Calculated properties

When an ultrathin sheet of ordered GaSe0.5S0.5 (space group Pm) (2L) is calculated with HSE12s, the calculated band gap is 2.60 eV.

We ran r²SCAN+D3(BJ)-ATM on Fr2Tl3I5(0 1 0) (space group C2/m) (7.6 Å thick layer) and found that its calculated band gap is 3.00 eV.

When NaO3 (space group Imm2) is calculated with HSE, the calculated band gap is 0.00 eV.

We ran optB88-vdW on NbSnSe4 (space group C2/m) and found that its calculated band gap is 0.00 eV.

When HfRhAs(10-10) (space group P-62m) (22.9 Å thick layer) is calculated with GGA-PBEsol, the calculated band gap is 0.00 eV.

We ran HSE03 on W2Mo(1 0 0) (space group I4/mmm) (11.0 Å thick layer) and found that its calculated band gap is 0.00 eV.

When an ultrathin sheet of TiSn4S9Se (space group Cm) (1L) is calculated with EV93, the calculated band gap is 0.58 eV.

When Sc2MnRh3 (space group Cmmm) is calculated with HSE, the calculated band gap is 0.00 eV.

We ran HSE on Ba2IrNiZn6 (space group R-3m) and found that its calculated band gap is 0.00 eV.

We ran r²SCAN on Ag3Au3O4 (space group R-3m) and found that its calculated band gap is 0.00 eV.

When CsAlTe2 (space group I4/mcm) is calculated with rVV10, the calculated band gap is 1.85 eV.

We ran HSE on Y2Rh2Zn(1 0 0) (space group C2/c) (4.8 Å thick layer) and found that its calculated band gap is 0.00 eV.

When Ba4In2O(0 0 1) (space group I41/amd) (22.8 Å thick layer) is calculated with HISS, the calculated band gap is 0.00 eV.

When Nb2VS6 (space group P-31m) is calculated with r²SCAN+D3(BJ), the calculated band gap is 0.00 eV.

We ran r²SCAN+D3(BJ) on ScZr5N6(0 1 0) (space group C2/m) (4.8 Å thick layer) and found that its calculated band gap is 0.00 eV.

When an ultrathin sheet of Sb6S4Se2Te3 (space group Cm) (1L) is calculated with GW (G0W0 from r²SCAN), the calculated band gap is 1.24 eV.